Calculated properties

Q: What does SOGGA give for ordered AlP₀.₆As₀.₄ in I4̄m2?
A: The E_f is -0.42 eV atom⁻¹.